With PET-OMat-S (machine-learned potential), we obtain for ZnMg4Se2Te3 (C2/m, monoclinic) a volume of 25 Å³/atom.
With r²SCAN, we obtain for Ru2Ta2C3 (C2/m, monoclinic) a volume of 12 Å³/atom.
Calculations on Al4NPAs2 (P-4m2, tetragonal) with GFN1-xTB (tight binding) yield a volume of 19 Å³/atom.
With MACE-MPA-0 (machine-learned potential), we obtain for Ti4GaC2O (P-6m2, hexagonal) a volume of 12 Å³/atom.